Calculated properties

According to DD-r²SCAN, V<sub>O</sub>–V<sub>Zr</sub> in ordered Hf<sub>0.5</sub>Zr<sub>0.5</sub>O<sub>2</sub> (Pc, #7) (O site, CN = 1 Hf + 2 Zr, ⟨d⟩ = 2.11 Å, M = 0 μB (q = -2) and 1 μB (q = -3)) (remark: the host also self-traps holes; such values missed their lab check) has a photoluminescence linewidth at 0 K for recombination of a valence-band hole with the defect in charge state -3 of 0.53 eV.

At the r²SCAN+rVV10 level, the surface obtained from bare rutile GeO<sub>2</sub>(110) by removing 1.9 O per nm² and incorporating 2 F for every O lost (surface unit cell of 1.07 nm²) (remark: sensitive to the slab's thickness) shows a vacuum-referenced VBM of the slab's upper half of -8.76 eV and a lowest empty level of the top half of the slab, measured from vacuum of -5.85 eV.

According to r²SCAN+rVV10, a surface O atom (bonded to H and Hf, and to B of the adsorbate; 0.1 Å above the adsorbate-free surface's top heavy atom) beside intact adsorbed BMe3 on hydroxylated monoclinic HfO2(-111), with 2.3 terminal OH and 2.3 bridging OH per nm² (coverage 0.76 per nm²) has a length of the O–H bond of 0.96 Å, a length of the O–Hf bond of 2.11 Å and an interatomic distance of the O-B bond (substrate to adsorbate) of 1.64 Å.

According to optB88-vdW//rev-vdW-DF2, the reaction CH3C(O)2CHC(C)O* → CH3C(O)2CHCO* + C* on Rh(100) (remark: not checked against measurements) has a ΔE<sub>r</sub> (each adsorbed species calculated separately) of -1.00 eV.

At the HSE06 ΔSCF level, an O atom (bonded to 2 Si at 1.62 to 1.65 Å with an angle of 150°; 3.2 Å from the defect's centre; 0.7 Å into the amorphous SiO2 from the interface) at a Si dangling bond (backed by three O) (charge 0; spin moment 1 μB; 3.2 Å into the amorphous SiO2 from the interface) in a stack of film of SiO<sub>2</sub> on (001) Si<sub>0.5</sub>Ge<sub>0.5</sub> fully strained to Si (remark: atoms' shifts narrowly missed their lab check; one small model of the interface; the alloy is an ordered stand-in; the mean of any spin-split line) shows an O 1s chemical shift relative to the same atom in the absence of the defect of -0.01 eV.

At the DFT-LDA level, rutile TiO2 with 2 In for Ti and 2 interstitial H in 8 formula units (lowest arrangement found, stress-free, space group Pm, the ideal rutile cell's axes a ≤ b) (remark: not checked against measurements) shows an a of 4.494 Å, a lattice constant b of 4.798 Å, a lattice constant c of 3.022 Å, a V/f.u. of 32.55 Å^3 and a max(abs(α − 90°), abs(β − 90°), abs(γ − 90°)) of 2.6 °.

According to r²SCAN+rVV10, the reaction Si-H* + Ta(NMe2)5 → Si-Ta(NMe2)4* + HNMe2 (ligand exchange on a hydrogen-ended surface) on Si(111), with one H on each top Si atom (1.15 nm² cell) has a Ta–Si interatomic distance for the new bond in the product structure of 3.15 Å.

According to r²SCAN+rVV10, the band of the C-H stretch of CH bonded to three C (5 modes per cell) at the reacting site before the step C-H* + Hf(NMe2)4 → C-Hf(NMe2)3* + HNMe2 on diamond(111), with one H on each top C atom (0.9 nm² cell) has a minimum harmonic wavenumber among the band's modes of 2915 cm-1 and a highest harmonic frequency in the band of 2929 cm-1.

At the HSE06 (partly with r²SCAN force constants) + T-matrix and Boltzmann transport level, the H<sub>i</sub> defect in ZnTe (zinc telluride) (F-43m, #216) (-1 charge state, 1 × 10²⁰ defects per cm³, excluding phonon scattering by free carriers) (remark: the same calculation in r2SCAN missed its lab check on dopants that give free carriers; the defect's scattering is probably a little low; rough, as an atom is too loosely held to be harmonic) shows a k<sub>L</sub> (T = 200 K) of 8.79 W/(m K), a k<sub>L</sub> (T = 400 K) of 5.56 W/(m K) and a k<sub>L</sub> (T = 600 K) of 4.03 W/(m K).

According to HSE06 hybrid DFT, amorphous indium zinc oxide (5:1 In:Zn) with one O replaced by N (site mean) (remark: a learned potential made the glass; not checked against measurements, and a related check on crystals missed; a single hole may be bound too weakly) has an effective electron–electron correlation energy U of -0.11 eV.

At the r2SCAN meta-GGA level, heavily tin-doped GaSb (F-43m, 1.1×10²¹ dopant atoms/cm³ on 6.25% of the gallium sites) (ordered doping with neutral centers, lattice parameters constrained to undoped r2SCAN+rVV10 values, excluding spin-orbit coupling) (remark: not checked against measurements) shows a number of conduction-band electrons per donor of 1.

At the RPBE level, a zinc adatom on titanium (0001) (remark: the same calculation in r2SCAN+rVV10 missed its lab check on metal adatoms) shows an E<sub>ad</sub>, free-atom reference (negative for exothermic adsorption) of -1.185 eV.